Computed values

HISS predicts that a film, in (001) orientation, of Cs1 Ga1 Hg2 Se4 (thickness: approx. 9 Å, indexing: ordered cell, substitution: Cd for outermost Hg) has a calculated band gap of 2.96 eV.
DFT-PBEsol predicts that F8 Mg1 Sr1 Zn2 [Cmmm, orthorhombic] (remark: without LO-TO splitting) has a highest Γ-point phonon frequency of 495 cm^-1.